We ran HSE12 on Au on the Pd site (Au_Pd) (site 2 of 2) in tetragonal TiPd3 (No. 139) (1-in-24 replacement) and found that its average DOS within approximately ±0.4 eV of the Fermi level is 0.275 states/eV per atom.
When Pb substituting for Ta (site 1 of 2) in TiTa2WN4 (P3m1) (1 in 8) is calculated with HISS, the average DOS within approximately ±0.4 eV of the Fermi level is 0.148 states/eV per atom.
We ran r2SCAN meta-GGA on a neutral Ir-on-Ge antisite defect (Ir_Ge) (site 3 of 3) in tetragonal La2Ir3RhGe4 (No. 115) (supercell size: 30 atoms) and found that its average DOS within approximately ±0.4 eV of the Fermi level is 0.507 states/eV per atom.
We ran r2SCAN meta-GGA on a neutral Nb-site vacancy (V_Nb) in tetragonal Nb4Pd5 (No. 139) (supercell size: 27 atoms) and found that its average DOS within approximately ±0.4 eV of the Fermi level is 0.799 states/eV per atom.
We ran r²SCAN+D3(BJ) on Zn substituting for Mg (next to 6 Mg and 8 Sc) in Mg5Sc6Al (Cmmm) (1 in 15) and found that its average DOS within approximately ±0.4 eV of the Fermi level is 0.860 states/eV per atom.
We ran r2SCAN meta-GGA on a neutral Al-on-Zn antisite in Ca4ZnAl (P4/mmm) (24-atom cell) and found that its average DOS within approximately ±0.4 eV of the Fermi level is 0.655 states/eV per atom.
When Zn on the Fe site (Zn_Fe) in tetragonal FeCo2Pt (No. 123) (12.5% Zn-doped) is calculated with AM05, the average DOS within approximately ±0.4 eV of the Fermi level is 1.107 states/eV per atom, the spin polarization near EF is -43.58 %, the net magnetic moment of the simulation cell (spin only) is 47.52 μB and the largest on-site spin moment is 2.718 μB.
When a neutral Cr-on-Pt antisite (site 1 of 5) in MoCrPt14 (P4/mmm) (32-atom cell) is calculated with DFT (PBEsol), the average DOS within approximately ±0.4 eV of the Fermi level is 1.081 states/eV per atom, the spin polarization near EF is 22.40 %, the net magnetic moment of the simulation cell (spin only) is 7.584 μB and the largest on-site spin moment is 2.737 μB.
When rhombohedral Ti7Co6 (No. 166) is calculated with PBEsol+SOC, the average DOS within approximately ±0.4 eV of the Fermi level is 1.132 states/eV per atom.
When cubic ZrAu2Al (No. 225) is calculated with DFT-LDA, the average DOS within approximately ±0.4 eV of the Fermi level is 0.369 states/eV per atom.
We ran HISS on O on the N site (O_N) in cubic Ca3MgN (No. 221) (1-in-7 replacement) and found that its average DOS within approximately ±0.4 eV of the Fermi level is 0.447 states/eV per atom.
We ran DFT (PBEsol) on Pt on the Fe site (Pt_Fe) (12-fold site) in epsilon-Fe5Al8 (1-in-10 replacement) and found that its average DOS within approximately ±0.4 eV of the Fermi level is 0.525 states/eV per atom, its spin polarization near EF is -49.63 %, its net magnetic moment of the simulation cell (spin only) is 12.97 μB and its largest on-site spin moment is 1.888 μB.